Computed values

Calculations on SnHgTlKTe4 [I222] with r2SCAN+rVV10 yield an electron effective mass m* of 0.26 m_0.
Calculations on W4NbTa5 [P4/mmm] with DFT (r2SCAN) yield a σ_abs/V for a small spherical nanoparticle in water at λ = 400–700 nm of 14 μm²/μm³ and a σ_abs/V for a small spherical nanoparticle in water at λ = 700–1350 nm of 5.0 μm²/μm³.
With DFT (r2SCAN), we obtain for PtSc3C4 [Immm] a real dielectric function ε1(633 nm) of 7.2 and an ε2 at 633 nm of 16.
With DFT (r2SCAN), we obtain for PtPdK2O4 [Amm2] an average Bader charge of K of 0.86 e, an average Bader charge of Pd of 0.94 e, an average Bader charge of Pt of 1.16 e and an average Bader charge of O of -0.96 e.
With DFT (r2SCAN), we obtain for GaMoZr [Imma] a minimum Mo–Mo interatomic distance of 2.61 angstrom, a first-neighbor distance r(Mo–Ga) of 2.65 angstrom and a first-neighbor distance r(Zr–Mo) of 3.06 angstrom.
Calculations on InFe17O24 [Imm2] with r2SCAN+U shifted to the HSE06 gap yield an index of refraction along a at a wavelength of 589 nm of 2.18, an index of refraction for b-polarized light (589 nm) of 2.31 and a c-axis refractive index at 589 nm of 2.09.
With DFT (r2SCAN), we obtain for GaPd4Ca2Si3 [P-4m2] (remark: metallic, and in good metals electrons carry most of the heat) a ratio of bulk to shear moduli (K/G) of 3.26, a vl of 5.04 km/s, a vt of 2.35 km/s, a vm of 2.65 km/s, a Debye temperature of 302 K and a minimum lattice contribution to the thermal conductivity of 0.80 W/m-K.
Calculations on SnInAu4Sb2 [I4/mmm] with DFT (r2SCAN) yield an intensity reflection coefficient at 450 nm of 84 %, an intensity reflection coefficient at 550 nm of 82 %, an intensity reflection coefficient at 633 nm of 78 % and an intensity reflection coefficient at 650 nm of 77 %.
With r2SCAN+U, we obtain for Zn2CuF6 [Pnnm] a magnetic moment per atom of 0.11 μ_B/atom.
Calculations on C4H7N2O3PZn [P212121] with r2SCAN+rVV10 yield a band gap pressure coefficient of -26.0 meV/GPa, a calculated dE_g/d ln V of 0.50 eV, a calculated volume deformation potential of the minimum direct band gap of 0.47 eV and a bulk modulus B of 19.1 GPa.
Calculations on AlCuIrMg3Y3 [P-6] with DFT (r2SCAN) yield a σ_abs/V for a small spherical nanoparticle in water at λ = 400–700 nm of 20 μm²/μm³ and a σ_abs/V for a small spherical nanoparticle in water at λ = 700–1350 nm of 5.5 μm²/μm³.
Calculations on Mg4Ag2ZnGa2 [P-1] with DFT (r2SCAN) yield an electronic DOS at the Fermi energy of 0.24 per eV per atom.
Calculations on Y3Ir [Cmcm] with DFT (r2SCAN) yield an Ir local moment of 0.04 μ_B.
With DFT (r2SCAN), we obtain for CoFeV2 [P4/mmm] a bare conduction-electron plasma energy Ep of 4.14 eV, an energy of the lowest plasmon mode of 16.32 eV, a solar energy absorption of an opaque layer of 41 %, a visible light transmittance of a 10 nm film of 15 %, a spectral extent of optical hyperbolicity of 0.00 eV and a mean interband ε″ (800–2500 nm) of 39.
Calculations on the Mössbauer hyperfine parameters of 99Ru in Ga2Ru2SrC [P4/mmm] with DFT (r2SCAN) yield a Ru Mössbauer shift δ (w.r.t. Ru metal) of -0.37 mm/s, a Ru quadrupole interaction eQV_zz of -0.37 mm/s, a main component Vzz of the EFG tensor at Ru of -4.72 ×10²¹ V/m² and a ηQ(Ru) of 0.70.
With DFT (r2SCAN), we obtain for Al2Cu2La [I4/mmm] a real dielectric function ε1(633 nm) of -1.7 and an ε2 at 633 nm of 15.
Calculations on Cd2PbTl3F9 [P-3m1] with hybrid DFT (HSE06) yield a calculated band gap of 4.41 eV.
Calculations on AlInAu2Pd2Hf2 [P-4m2] with DFT (r2SCAN) yield a hafnium 5d occupation number per atom of 3.0, a band center ε_5d − EF of occupied Hf states of -3.04 eV, a palladium 4d occupation number per atom of 9.3, a band center ε_4d − EF of occupied Pd states of -3.52 eV, a gold 5d occupation number per atom of 9.5 and a band center ε_5d − EF of occupied Au states of -5.70 eV.
With r2SCAN+U+rVV10, we obtain for Tl3CaMn2Cl9 [P-3m1] an average atomic basin volume of thallium from Bader analysis of 32.7 Å3, an average atomic basin volume of calcium from Bader analysis of 12.2 Å3, an average atomic basin volume of manganese from Bader analysis of 10.7 Å3 and an average atomic basin volume of chlorine from Bader analysis of 29.4 Å3.
Calculations on LaLi2NaAs2 [P-3m1] with DFT (r2SCAN) yield a volume of 20.6 A^3/atom.
Calculations on Na2HgTe2 [Ibam] with hybrid DFT (HSE06) yield a calculated band gap of 1.26 eV.
With DFT (r2SCAN), we obtain for TiMoSi [Pnma] an average atomic basin volume of titanium from Bader analysis of 10.6 Å3, an average atomic basin volume of molybdenum from Bader analysis of 17.2 Å3 and an average atomic basin volume of silicon from Bader analysis of 17.6 Å3.
Calculations on CuSbOSe [Pmc2_1] with r2SCAN shifted to the HSE06 gap yield an index of refraction along a at a wavelength of 589 nm of 3.97, an index of refraction for b-polarized light (589 nm) of 3.26 and a c-axis refractive index at 589 nm of 3.30.
Calculations on BiBa3Na3As2 [P-62m] with r2SCAN+rVV10 yield a modulus of rigidity (G) of 22.8 GPa, a tensile modulus of 55.3 GPa, a Poisson's ratio of 0.21, a crystal density of 4.89 g/cm^3, a bulk modulus B of 31.6 GPa and an AU of 0.13.